Q: What does DFT (r2SCAN) give for neutral antisite rubidium on the cesium sublattice (Rb_{Cs}) in ordered Cs0.5Rb0.5LaO2 in P-6m2 (32-atom cell)?
A: The avg. 1NN radial relaxation around the defect (+ outward, − inward) is -0.036 Å and the maximum displacement of a host atom from its unrelaxed position is 0.038 Å.

Q: What does HISS give for the (010) face of IrPtGe2 in P21/m (5.5 Å film) (remark: doubtful)?
A: The density of electronic states g(E) within roughly 0.2 eV on either side of the Fermi level is 0.359 states/eV per atom.

Task: estimate the DFT-PBEsol result for ordered SrBiO2Br0.5Cl0.5 in Pm.
Answer: formation energy from the elements -2.06 eV atom⁻¹

Q: What does DFT (r2SCAN) give for WSi3C4 in Cm?
A: The shortest nearest-neighbor distance is 1.871 Å.

Q: What does hybrid DFT (HSE06) give for the (11-20) surface of Pb4CdS3Se2 in R3m (4.2 Å film)?
A: The theoretical direct gap E_g,dir is 2.595 eV.

Q: What does BEEF-vdW give for a thin film exposing the (110) face of MgPdAuZn (about 13 Å thick)?
A: The work function φ is 4.48 eV.

Q: What does DFT-PBEsol give for a neutral strontium vacancy (V_{Sr}) in Sr2Pd3Ge in R-3m (24-atom cell)?
A: The density of electronic states g(E) within roughly 0.4 eV on either side of the Fermi level is 0.365 states/eV per atom.

Q: What does DFT-PBEsol give for the (010) face of Cs4PtO4 in C2/m (13.2 Å film)?
A: The density of electronic states g(E) within roughly 0.2 eV on either side of the Fermi level is 1.222 states/eV per atom.

Task: estimate the HISS result for the (101) face of U2SbN2 in I4/mmm (7.3 Å film) (remark: doubtful: it includes the strain energy of another functional's geometry).
Answer: surface energy γ 0.98 J/m²

Task: estimate the hybrid DFT (HSE06) result for the (010) surface of VNbO4 in Pbcn (17.2 Å film).
Answer: largest on-site spin moment 1.602 μB

Task: estimate the hybrid DFT (HSE06) result for the (110) face of ordered In0.5Ga0.5As in Amm2 (8.7 Å film).
Answer: theoretical E_gap 0.00 eV
Experimentally, In0.5Ga0.5As (alloy) has a band gap of 0.8 eV (polycrystal, 100 K, direct, n = 5e16 to 2.5e18 cm-3, photoconductivity).

Task: estimate the MACE-MPA-0 (machine-learned potential) result for CaCu2Au2Al8 in C2/m (remark: doubtful: the cell and its end members may not have kept one structure).
Answer: CaCu4Al8–CaAu4Al8 mixing energy (I4/mmm endmembers as reference) -18.06 meV per atom

Task: estimate the hybrid DFT (HSE06) result for a neutral He interstitial in SnGa2O4 in Ama2 (42-atom cell).
Answer: theoretical widest gap in the density of states around E_F 4.088 eV and theoretical occupied-unoccupied gap 4.088 eV

Q: What does HISS give for a substitutional aluminum impurity at the copper site (Al_{Cu}) in infinite-layer SrCuO2 (8.33% Al) (remark: doubtful: the cell isn't fully relaxed)?
A: The density of electronic states g(E) within roughly 0.4 eV on either side of the Fermi level is 0.124 states/eV per atom.

Q: What does hybrid DFT (HSE06) give for the (100) surface of Co2Ni3Al2 in C2/m (3.7 Å film) (remark: doubtful)?
A: The work function φ is 3.98 eV.

Task: estimate the DFT (LDA) result for a substitutional carbon impurity at the nitrogen site (C_{N}) (site 3 of 4) in ordered Ga1.5Al1.5N2P in P3m1 (1 in 12).
Answer: density of electronic states g(E) within roughly 0.4 eV on either side of the Fermi level 0.058 states/eV per atom

Task: estimate the hybrid DFT (HSE06) result for a substitutional lithium impurity at the copper site (Li_{Cu}) in Cu2In2Sb in C2/m (1 in 12).
Answer: density of electronic states g(E) within roughly 0.4 eV on either side of the Fermi level 0.291 states/eV per atom

Task: estimate the DFT-PBEsol result for the (110) face of Mn2Fe3Pt2Ni3 in P4mm (5.5 Å film) (remark: not the ground state).
Answer: magnetic moment per atom 1.93 μB per atom

Task: estimate the DFT-PBEsol result for a neutral Al-on-Ni antisite in ScHf2NiCu2Al3 in Amm2 (36-atom cell, from the pure elements).
Answer: E_f 1.51 eV

Q: What does DFT (r2SCAN) give for the (0001) face of Hf6In2N in P-3m1 (20.4 Å film)?
A: The density of electronic states g(E) within roughly 0.2 eV on either side of the Fermi level is 0.966 states/eV per atom.

Q: What does PBEsol+SOC give for BaFeSi3 in I4mm?
A: The theoretical E_gap is 0.00 eV.

Q: What does DFT (r2SCAN) give for the (10-11) surface of Au3AgSn3 in R-3 (12.9 Å film)?
A: The work function φ is 4.35 eV.

Q: What does hybrid DFT (HSE06) give for the (11-20) surface of KN3 in R-3m (4.1 Å film)?
A: The VBM depth below vacuum is 6.00 eV.

Task: estimate the DFT-PBEsol result for a (10-10) film of CoPd (about 9 Å thick ({211} on the underlying cubic axes)).
Answer: magnetic moment per atom 1.05 μB per atom